Simulation summary

cesium magnesium mercury telluride Cs2MgHg2Te4 (#12) / r²SCAN+rVV10 / nearest neighbours (Hg–Te): 2.77 Å / nearest neighbours (Mg–Te): 2.98 Å / nearest neighbours (Cs–Te): 3.85 Å
K5FeO4 (Pbca) / r²SCAN+U / nearest neighbours (Fe–O): 1.91 Å / nearest neighbours (K–O): 2.58 Å
calcium scandium sulfide Ca4ScS5 (#139) / DFT (r2SCAN) / nearest neighbours (Sc–S): 2.65 Å / nearest neighbours (Ca–S): 2.73 Å
Cs2SnF6 (P-3m1) / DFT (r2SCAN) / nearest neighbours (Sn–F): 1.98 Å / nearest neighbours (Cs–F): 3.12 Å
SrMo4O12 (Im-3m) / r²SCAN+U / nearest neighbours (Mo–O): 1.92 Å / nearest neighbours (Sr–O): 2.67 Å
Sc-Nb-Co-Ru compound ScNbCoRu (#99) / DFT (r2SCAN) / nearest neighbours (Nb–Co): 2.66 Å / nearest neighbours (Nb–Ru): 2.68 Å / nearest neighbours (Sc–Co): 2.77 Å
K4CrPu3S8 (R-3m) / r²SCAN+rVV10 / nearest neighbours (Cr–S): 2.57 Å / nearest neighbours (Pu–S): 2.77 Å / nearest neighbours (K–S): 3.12 Å
Zr-Ti-W compound ZrTiW (#74) / DFT (r2SCAN) / nearest neighbours (W–W): 2.61 Å / nearest neighbours (Ti–W): 2.70 Å / nearest neighbours (Zr–W): 3.11 Å